Simulation summary

[hybrid DFT (HSE06)] PdNb₃Ti₄ [#47], neutral vacant niobium site (Va_Nb) (14-fold site), 32-atom cell, from the pure elements (remark: doubtful: it includes the strain energy of another functional's geometry): formation energy = 1.98 eV
[MACE-MPA-0+D3(BJ) (machine-learned potential)] NbGaBa₂O₆ [#123], neutral vacant oxygen site (Va_O) (next to 2 Ga), 30-atom cell, from the pure elements: formation energy = 3.93 eV
[DFT-PBEsol] NiPt₂Cs₂Se₄ [#69], neutral copper in an interstitial position (Cuᵢ), 36-atom cell, from the pure elements: formation energy = 1.88 eV
[DFT-PBEsol] NbBa₂N₃ [#15], neutral vacant nitrogen site (Va_N) (site 2 of 4), 24-atom cell, from the pure elements: formation energy = 3.43 eV
[PET-OMAD-S (machine-learned potential)] Pt₅Nb₄Ge₅ [#5], neutral vacant platinum site (Va_Pt) (7-fold site), 28-atom cell, from the pure elements: formation energy = 2.29 eV
[DFT-PBEsol] Cu2MnZrS4 [Fmm2], neutral Cu-on-Zr antisite, 32-atom cell, from the pure elements: formation energy = 3.61 eV
[r²SCAN+rVV10] GeBiTe₃ [#2], neutral vacant tellurium site (Va_Te) (3-fold site), 30-atom cell, from the pure elements: formation energy = 0.74 eV
[hybrid DFT (HSE06)] SnGe3C2 [P3m1], neutral Ge vacancy (site 1 of 3), 24-atom cell, from the pure elements (remark: doubtful: it includes the strain energy of another functional's geometry): formation energy = 0.90 eV
[SevenNet-l3i5 (machine-learned potential)] Pd₁₄TiZr [#123], neutral vacant palladium site (Va_Pd) (site 4 of 5), 32-atom cell, from the pure elements: formation energy = 1.37 eV
[DFT (r2SCAN)] Ga₂Ag₃Au₈ [#65], neutral vacant silver site (Va_Ag) (12-fold site), 26-atom cell, from the pure elements: formation energy = 0.53 eV
[hybrid DFT (HSE06)] NiK₃O₂ [#92], neutral hydrogen in an interstitial position (Hᵢ), 24-atom cell, from the pure elements (remark: doubtful: it includes the strain energy of another functional's geometry): formation energy = 0.29 eV
[r²SCAN+D3(BJ)+SOC] Al₂Cu₂AgPt₃ [#47], neutral antisite copper on the aluminum sublattice (Cu_Al), 32-atom cell, from the pure elements (remark: doubtful: it includes the strain energy of another functional's geometry): formation energy = 1.40 eV
[DFT-PBEsol] GaNb₄Te₆Se₂ [#44], neutral vacant niobium site (Va_Nb) (next to 3 Nb, 1 Se and 5 Te), 26-atom cell, from the pure elements: formation energy = 2.75 eV
[DFT (LDA)] Cs2MoBr6 [Fm-3m], neutral Cs vacancy, 36-atom cell, from the pure elements (remark: doubtful: it includes the strain energy of another functional's geometry): formation energy = 4.66 eV
[PBEsol+D3(BJ)-ATM] UPS [#129], neutral vacant sulfur site (Va_S), 24-atom cell, from the pure elements (remark: doubtful: it includes the strain energy of another functional's geometry): formation energy = 4.90 eV
[DFT (LDA)] HfTi3Ga2 [Pmc21], neutral Ga vacancy (next to 1 Hf and 8 Ti), 24-atom cell, from the pure elements (remark: doubtful: it includes the strain energy of another functional's geometry): formation energy = 3.14 eV
[hybrid DFT (HSE06)] SnMo₃S₆Se₂ [#156], neutral antisite selenium on the molybdenum sublattice (Se_Mo) (site 1 of 3), 36-atom cell, from the pure elements (remark: doubtful: it includes the strain energy of another functional's geometry): formation energy = 5.61 eV
[DFT-PBEsol] double perovskite ReLa₂LiO₆, neutral antisite lithium on the lanthanum sublattice (Li_La), 40-atom cell, from the pure elements: formation energy = 3.36 eV
[DFT (r2SCAN)] Si₃C₂Ge [#31], neutral carbon interstitial (Cᵢ), 24-atom cell, from the pure elements: formation energy = 1.73 eV
[hybrid DFT (HSE06)] Ni₄Pt₅Fe₄ [#2], neutral vacant iron site (Va_Fe), 26-atom cell, from the pure elements (remark: doubtful: it includes the strain energy of another functional's geometry): formation energy = 1.68 eV
[DFT (r2SCAN)] YZrMo4 [F-43m], neutral Mo vacancy, 24-atom cell, from the pure elements: formation energy = 3.19 eV
[SevenNet-l3i5 (machine-learned potential)] YInI6, neutral Y-on-In antisite in a sheet, 32-atom cell, from the pure elements: formation energy = -3.81 eV
[r²SCAN+SOC] Sc₂Y₂CSb₂ [#139], neutral antisite antimony on the yttrium sublattice (Sb_Y), 35-atom cell, from the pure elements (remark: doubtful: it includes the strain energy of another functional's geometry): formation energy = 3.38 eV
[PET-OMAD-S (machine-learned potential)] ZrHf₆C₃N₄ [#12], neutral vacant nitrogen site (Va_N) (next to 3 Hf and 3 Zr), 42-atom cell, from the pure elements: formation energy = 3.43 eV
[r²SCAN+SOC] NiPt₄La [#162], neutral vacant lanthanum site (Va_La) (next to 18 Pt), 36-atom cell, from the pure elements (remark: doubtful: it includes the strain energy of another functional's geometry): formation energy = 6.04 eV
[OFR2] Al₂In₃NP₄ [#8], neutral lithium in an interstitial position (Liᵢ), 30-atom cell, from the pure elements (remark: doubtful: it includes the strain energy of another functional's geometry): formation energy = -0.11 eV
[DFT (r2SCAN)] ZnTiF₆ (zinc hexafluorotitanate) [#225], neutral vacant zinc site (Va_Zn), 32-atom cell, from the pure elements (remark: doubtful: a reported test of magnetic order or of stability may not show what is said of it): formation energy = 11.00 eV
[SevenNet-l3i5 (machine-learned potential)] InNaK₂Sb₂ [#64], neutral vacant indium site (Va_In), 24-atom cell, from the pure elements: formation energy = 1.38 eV
[PET-MAD-S 1.6 (machine-learned potential)] Pb2SSe [Cm], neutral Pb vacancy (site 2 of 6), 36-atom cell, from the pure elements: formation energy = 1.63 eV
[DFT-PBEsol] Zn₃Ca₂Sr₂ [#166], neutral calcium interstitial (Caᵢ), 28-atom cell, from the pure elements: formation energy = 0.51 eV
[MACE-MPA-0 (machine-learned potential)] ScZr2InN [P4/mmm], neutral Sc-on-Zr antisite, 30-atom cell, from the pure elements: formation energy = -0.32 eV
[WC] Al₂In₃P₄Sb [#8], neutral vacant indium site (Va_In) (site 3 of 3), 30-atom cell, from the pure elements (remark: doubtful: it includes the strain energy of another functional's geometry): formation energy = 3.88 eV